{"compound": "wurtzite CoO(0001) with 5.7 bridging OH per nm² (a model of cobalt's native oxide)", "system": "inhibitor layer of acetic acid (bound by AcOH + OH* → C2H3O2* + H2O), 1.40 nm² cell", "method": "HSE06-D3(BJ)//r2SCAN+rVV10", "remark": "r2SCAN+rVV10 missed its lab check on layers' densities and losses", "saturation coverage (until sites run out or further molecules gain over 1.0 eV less than the first) [molecules per nm²]": 5.7}
{"compound": "amorphous In-Ga-Zn oxide (In:Ga:Zn = 4:2:3)", "system": "O atom (bonded to 2 In and 2 Ga; 3.36 Å from the defect) at interstitial H (charge +1; as a hydroxyl; nearest metals Zn at 2.3 Å, Zn at 2.4 Å, In at 2.7 Å, In at 2.8 Å and Ga at 2.9 Å)", "method": "HSE06 on r2SCAN geometries", "remark": "such values missed their lab check; a learned potential made the glass; the structure isn't a minimum in HSE06; includes a lasting rearrangement of the glass", "quadrupole coupling C_Q of ¹⁷O [MHz]": 3.29}
{"compound": "MoSi2", "space_group": "I4/mmm", "system": "free-standing 1.36 nm thick (110) film, 6 atomic layers, 300 K, current along [1-10]", "method": "PBEsol + non-self-consistent spin-orbit coupling on rescaled r2SCAN geometries", "remark": "not checked against measurements", "ballistic conductance per width [G₀/nm]": 5.88, "ballistic conductance per cross-sectional area [×10¹⁵ S/m²]": 0.336, "ratio to the bulk's ballistic conductance per area": 2.78, "ratio to the bulk's conductivity (at the same constant relaxation time)": 1.75}
{"compound": "[Mn(NH2OH)(H2O)5]²⁺(aq)", "system": "octahedral, sextet, ligand bound by 1 O on N, protonated at amine N; ligand, in any protonation state: hydroxylamine", "method": "ωB97M-V/SMD//B3LYP-D4 with no outer waters", "HOMO energy [eV]": -9.244, "LUMO energy (may be a diffuse state) [eV]": 0.340, "continuum solvation energy [kJ/mol]": -871.0, "dipole moment (about the center of mass) [D]": 8.75}
{"compound": "substrate-free 1L 2H-WTe2 containing an intralayer W interstitial", "method": "hybrid DFT (HSE06)", "remark": "such values missed their lab check", "transition level above valence band (+1/0) [eV]": 0.31, "transition level below conduction band (+1/0) [eV]": 1.22, "transition level relative to the vacuum level (+1/0) [eV]": -4.69, "transition level above valence band (0/-1) [eV]": 1.38, "transition level below conduction band (0/-1) [eV]": 0.15, "transition level relative to the vacuum level (0/-1) [eV]": -3.62}
{"compound": "a-Si3N4 with 4.3 NH2/nm² and 4.3 NH/nm²", "system": "reaction [C2H3O2]* + WF6 → F* + [C2H3O2]WF5 at a full inhibitor layer of acetic acid (bound by AcOH + NH2* → C2H3O2* + NH3; 4.3 per nm²), less one molecule per cell,, 1.16 nm² supercell", "method": "HSE06-D3(BJ)//r2SCAN+rVV10", "remark": "not checked against measurements; its edge-sharing tetrahedra may be unusually reactive; one patch of a glass that a learned potential made; the by-product is still bonded; the slab has a lower form", "reaction energy (from the separated reactants to an intermediate that still holds the by-product) [eV]": -0.74}
{"compound": "a-InGaZnO4 at a low density of 5.24 g/cm³", "system": "Zn atom (bonded to 4 O; 2.76 Å from the defect) at an O vacancy (charge +2; the missing O was bonded to 3 In and 1 Zn; nearest metals In at 2.4 Å, In at 2.6 Å, Zn at 2.8 Å, In at 3.2 Å and Zn at 3.3 Å)", "method": "HSE06 on r2SCAN geometries", "remark": "such values missed their lab check; a learned potential made the glass; includes a lasting rearrangement of the glass", "quadrupole coupling C_Q of ⁶⁷Zn [MHz]": 27.5}
{"compound": "a-TiO2 (4.1 OH/nm²)", "system": "MoO2Cl2 adsorbed on a full inhibitor layer of trimethoxy(propyl)silane (bound by Si(nPr)(OMe)3 + H* → SiC5H13O2* + CH4O; 2.0 per nm²), less one molecule per cell,, lateral cell area 1.46 nm², under 10 Pa of gas", "method": "transition-state theory on optB88-vdW//r2SCAN+rVV10", "remark": "not checked against measurements; one patch of a glass that a learned potential made; with estimated vibrations", "log10 of the equilibrium fractional coverage by the intact molecule, ignoring reactions (400 °C)": -4.4}
{"compound": "perovskite SrTiO3 with 1 Sr replaced by La and 1 Ti by Al in a supercell of 4 formula units", "system": "lowest arrangement found, (001) film clamped to the lattice of LaNiO3, space group P2, pseudocubic axes a ≤ b", "method": "DFT-LDA", "remark": "not checked against measurements; for one orientation of the dopants", "lattice constant a [Å]": 3.759, "lattice constant b [Å]": 3.759, "lattice constant c [Å]": 3.898, "volume per formula unit [Å³]": 55.07, "mean bond angle at the anions that join octahedra [degrees]": 170.0}
{"compound": "N substituting for O in a stack of amorphous Al2O3 sandwiched between TaN(001) electrodes, with 4.8 nm⁻² of excess O", "system": "2.1 Å from the outermost atomic plane of the electrode at interface 1, coordinated by 2 Al and 1 Ta, 8.0×10¹³ cm⁻²", "method": "DFT (r2SCAN)", "remark": "one site in one model; only its sign was checked against measurements", "shift of the electron barrier (positive if the effective work function rises) [eV]": 0.03}
{"compound": "free-standing (110) slab of tetragonal (P42/nmc) Hf0.5Zr0.5O2 with 6 cation layers", "system": "planes indexed in a 3.6 × 3.6 × 5.2 Å lattice, alternating hafnium and zirconium planes, 2 Cl replacing oxygen at each of 1 site(s) per 26 Å² per face", "method": "r2SCAN+rVV10", "remark": "not checked against measurements; the film left that phase as it relaxed, and what it became depends on the search", "change from the bulk in the spacing between cation layers 1 and 2 (counted from the surface, mean of both faces) [%]": -7.4, "change from the bulk in the spacing between cation layers 2 and 3 (counted from the surface, mean of both faces) [%]": 7.2, "change from the bulk in the spacing between cation layers 3 and 4 (counted from the surface, mean of both faces) [%]": -7.0}
{"compound": "isolated neutral H–Ca diatomic system", "system": "lowest state identified, atoms colliding head-on, vs. initial relative kinetic energy", "method": "scalar-relativistic r2SCAN", "remark": "not checked against measurements", "distance of closest approach (at 1000 eV) [Å]": 0.1343, "distance of closest approach (at 3000 eV) [Å]": 0.0637}
{"compound": "the gas-phase ion-pair formation e⁻ + CBr2I2 → CBrI2⁺ + Br⁻ + e⁻", "method": "CCSD(T)//ωB97X-D3(BJ)", "remark": "not checked against measurements", "thermochemical threshold energy at 0 K [eV]": 6.49}
{"compound": "a-GaZnO (Ga:Zn = 5:1)", "system": "Ga atom (bonded to 4 O; 3.85 Å from the defect) (the lower in coupling of 2 such) at interstitial H (charge +1; as a hydroxyl; nearest metals Ga at 2.5 Å, Ga at 2.5 Å, Zn at 2.6 Å, Zn at 2.9 Å and Ga at 3.1 Å)", "method": "DFT (r2SCAN)", "remark": "such values missed their lab check; a learned potential made the glass", "quadrupole coupling C_Q of ⁷¹Ga [MHz]": -25.2, "field-gradient asymmetry η": 0.86}
{"compound": "InGaZnO4 (R3m) with Ta on 11.1% of the In sites (1.4×10²¹ cm⁻³)", "system": "crystal with Ga and Zn in separate layers, periodic array of neutral dopants, at the undoped r2SCAN lattice, no spin-orbit coupling", "method": "HSE06 on r2SCAN geometries", "remark": "not checked against measurements", "shift of the valence band edge on doping (aligned at the host's cores) [eV]": 0.006, "spectral weight kept by the valence band edge [%]": 98, "share of the valence band edge on Ta [%]": 0.1, "shift of the conduction band edge on doping (aligned at the host's cores) [eV]": -0.232, "spectral weight kept by the conduction band edge [%]": 97, "share of the conduction band edge on Ta [%]": 2.1}
{"compound": "ruthenium (0001) bearing a complete H adlayer in the fcc positions", "system": "C atom (in C6H19N2Si, which has no bond to the surface; bonded to 3 H and N; C-N 1.46 Å) of reacted SiMe2(NMe2)2 (turned into C6H19N2Si (with H from the slab, with no bond to the surface)), θ = 0.99 nm⁻²", "method": "RPBE ΔSCF on r2SCAN+rVV10 geometries", "remark": "not checked against measurements; other products may be lower; the hole is probably overscreened in this small cell; a charge-transfer final state, so the main line may lie higher", "core-level C 1s binding-energy shift (relative to C bonded to 3 H and N in gaseous SiMe2(NMe2)2, after adding the adsorbate-free surface's work function) [eV]": 0.46}
{"compound": "gas-phase dissociative electron attachment e⁻ + 1-C6H12 → CH3CH2CH2CHCHCH2⁻ + H", "system": "parent molecule: 1-hexene", "method": "r2SCAN-D4//ωB97X-D3(BJ)", "remark": "not checked against measurements", "thermochemical threshold energy at 0 K [eV]": 2.88}
{"compound": "gas-phase reaction SiMe3(OMe) → SiHMe3 + HCHO", "method": "PBE0-D3(BJ)", "magnitude of the transition state's imaginary frequency [cm-1]": 465, "C-H distance in the transition state (breaking bond) [Å]": 1.370, "Si-O distance in the transition state (breaking bond) [Å]": 2.247, "Si-H distance in the transition state (forming bond) [Å]": 1.626}
{"compound": "isolated neutral O–Co diatomic system", "system": "energy: CM frame, scattering: classical, potential: repulsive part, state: lowest found", "method": "scalar-relativistic LDA", "remark": "not checked against measurements", "momentum-transfer cross section (at 100 eV) [Å²]": 1.94, "momentum-transfer cross section (at 300 eV) [Å²]": 1.15, "momentum-transfer cross section (at 1000 eV) [Å²]": 0.586, "momentum-transfer cross section (at 3000 eV) [Å²]": 0.257}
{"compound": "Zr4Al3", "space_group": "P6/mmm", "system": "native Al interstitial, Al-Zr dumbbell on the Zr site, approximately along ⟨120⟩", "method": "RPBE + dilute-defect thermodynamics", "remark": "not checked against measurements", "effective (Arrhenius) formation energy at 300 °C (stoichiometric crystal) [eV]": 3.94, "effective (Arrhenius) formation energy at 300 °C (0.2 at.% excess Al) [eV]": 3.13, "effective (Arrhenius) formation energy at 300 °C (0.2 at.% excess Zr) [eV]": 4.75}
{"compound": "the gas-phase reaction Ir(Me-amd)(C2H4)2 → Ir(Me-amd)(C2H4) + C2H4", "system": "Me-amd: N,N'-dimethylacetamidinato", "method": "a collision-limit estimate on PBE0-D3(BJ)", "remark": "not checked against measurements", "log10 of an upper bound on the high-pressure rate constant in s⁻¹ (200 °C)": -4.5, "log10 of an upper bound on the high-pressure rate constant in s⁻¹ (300 °C)": -0.5, "log10 of an upper bound on the high-pressure rate constant in s⁻¹ (400 °C)": 2.4}
{"compound": "S-loss channel forming MoF3⁻ in DEA to gaseous MoSF3", "method": "r2SCAN-D4//ωB97X-D3(BJ)", "remark": "not checked against measurements; a ground state's spin is unsure", "thermochemical threshold energy at 0 K [eV]": 3.04}
{"compound": "pyrochlore bismuth iridate", "system": "cell and coordinates from the r²SCAN meta-GGA", "method": "r2SCAN + Boltzmann transport with a constant mean free path", "remark": "not checked against measurements", "transverse orbital magnetoresistance Δρ/ρ (averaged over three axes, with field times mean free path at 100 T nm) [%]": 1.5, "transverse orbital magnetoresistance Δρ/ρ (averaged over three axes, with field times mean free path at 1000 T nm) [%]": 20, "longitudinal orbital magnetoresistance Δρ/ρ (averaged over three axes, with field times mean free path at 100 T nm) [%]": 0.38, "longitudinal orbital magnetoresistance Δρ/ρ (averaged over three axes, with field times mean free path at 1000 T nm) [%]": 8.4}
{"compound": "ruthenium aluminide", "space_group": "Pm-3m", "method": "RPBE on rescaled r2SCAN geometries", "remark": "not checked against measurements", "bulk ballistic conductance per area at 300 K (along [1-21]) [×10¹⁵ S/m²]": 1.33}
{"compound": "NH3 on an initially clean (100) surface of TiN", "system": "molecular adsorbate, areal density 0.86 nm⁻²", "method": "r2SCAN+rVV10", "remark": "the program warned about an electronic state", "shortest bond from adsorbate N to surface Ti [Å]": 2.28, "largest change in N-H bond length on adsorption [Å]": 0.002}
{"compound": "In-Ga-Zn oxide (amorphous, 1:2:1 metal atomic ratio)", "system": "Zn atom (bonded to 4 O; to 5 O without the defect; 2.53 Å from the defect) at an O vacancy holding one H (charge +1; as H on metal; the missing O was bonded to 1 In, 1 Ga and 1 Zn; nearest metals Ga at 1.8 Å, In at 2.1 Å, Zn at 2.5 Å, Ga at 2.8 Å and Zn at 3.4 Å)", "method": "LAK on r2SCAN geometries", "remark": "such values missed their lab check; a learned potential made the glass", "quadrupole coupling C_Q of ⁶⁷Zn [MHz]": -29.6}
{"compound": "gas-phase dissociative electron attachment e⁻ + Zn(allyl)Me → ZnMe⁻ + allyl", "method": "CCSD(T)//ωB97X-D3(BJ)", "remark": "not checked against measurements", "thermochemical threshold energy at 0 K [eV]": 1.75}
{"compound": "(01-12) face of α-AlF3 after addition of one AlF3 formula unit", "system": "reaction Al(CH3)3* → Al(CH3)3(g) at the added Al atom (originally bonded to 5 F), 1.92 nm² surface cell", "method": "r2SCAN+rVV10", "remark": "not checked against measurements; a state may be metastable", "desorption energy of the etch product [eV]": 2.05}
{"compound": "solid Al2(C6H11O)2Cl4 (C6H11O has SMILES [O-]C1CCCCC1)", "system": "crystalline molecular solid, P-1 symmetry, primitive-cell Z = 1", "method": "PBE0-D4//rev-vdW-DF2", "remark": "the same calculation in rev-vdW-DF2 missed its lab check on differences between like compounds; melting and decomposition are ignored; this method overstates metal-organics' vapor pressures, on average over tenfold", "log10 of the vapor pressure in Pa (25 °C)": -3.6, "log10 of the vapor pressure in Pa (150 °C)": 2.7, "log10 of the vapor pressure in Pa (200 °C)": 4.3, "log10 of the vapor pressure in Pa (250 °C)": 5.6, "sublimation temperature at a vapor pressure of 1 Torr [K]": 406}
{"compound": "organosilicate glass (SiCOH) with one methyl group to three Si (modelled as Si30C10O55H30)", "system": "reaction Si-CH3 + H2O → Si-OH + CH4 of one molecule with one Si-CH3 bond, at one 1.83 Å bond picked as typical, with the attacked Si bonded to O at 1.61, O at 1.63, O at 1.65 and C at 1.83 Å, and the leaving C to 3 H and 1 Si at angles of 110°, 111° and 112° to the bond", "method": "rev-vdW-DF2 on r2SCAN+rVV10 geometries", "remark": "not checked against measurements; the glass is a bond-switching model", "energy of the molecule beside the bond before it reacts (relative to the free gas and the empty glass) [eV]": -0.42}
{"compound": "atomic Cl adsorbed on Al-terminated θ-CuAl2(001)", "method": "rev-vdW-DF2", "zero-point energy change on adsorption [eV]": 0.02, "net Bader charge on the adsorbate [e]": -0.84, "work function change on adsorption (one adsorbate per 1.46 nm²) [eV]": 0.39, "highest harmonic wavenumber of the adsorbate [cm-1]": 281}
{"compound": "dissociative electron ionisation of an isolated PCl2(NCO) molecule giving neutral PCl(NCO), Cl⁺ and 2 outgoing electrons", "method": "CCSD(T)//ωB97X-D3(BJ)", "remark": "not checked against measurements", "thermochemical threshold energy at 0 K [eV]": 16.15}